Within r²SCAN ΔSCF on r²SCAN+rVV10 geometries, a C atom (bonded to 3 H and C; one of 2 alike) of intact adsorbed AlMe2(OiPr) on clean (100) surface of TiN (coverage = 0.86/nm2) (remark: not checked against measurements) is found to have an initial-state part of the C 1s shift (relative to C bonded to 3 H and C in gaseous AlMe2(OiPr), after adding the adsorbate-free surface's work function) of 0.35 eV.
A C atom (in C14H16Ru; bonded to 3 H and C; one of 2 alike) of reacted Ru(EtCp)2 (split into C14H16Ru (on Ru) and 2 × H (on Ru)) on bare Ru(0001) surface (coverage = 0.99/nm2) was studied in r²SCAN ΔSCF on r²SCAN+rVV10 geometries (remark: not checked against measurements; other products may be lower), where its initial-state part of the C 1s shift (relative to C bonded to 3 H and C in gaseous Ru(EtCp)2, after adding the adsorbate-free surface's work function) equals 1.54 eV.
Within r²SCAN ΔSCF on r²SCAN+rVV10 geometries, a C atom (in C5H9O2; bonded to 2 O and C) of reacted tBuCOOH (split into C5H9O2 (on Zr) and H (on O)) on monoclinic ZrO₂(-111) hydroxylated to 4.5 bridged OH groups/nm² (coverage = 0.75/nm2) (remark: not checked against measurements; other products may be lower) is found to have an initial-state part of the C 1s shift (relative to C bonded to 2 O and C in gaseous tBuCOOH) of 0.26 eV.
Within r²SCAN ΔSCF on r²SCAN+rVV10 geometries, a C atom (in C6H18N3Si; bonded to 3 H and N; C-N 1.45 Å) of reacted SiH(NMe2)3 (split into C6H18N3Si (on Rh) and H (on Rh)) on bare Rh(111) surface (coverage = 1.01/nm2) (remark: not checked against measurements; other products may be lower) is found to have an initial-state part of the C 1s shift (relative to C bonded to 3 H and N in gaseous SiH(NMe2)3, after adding the adsorbate-free surface's work function) of 1.27 eV.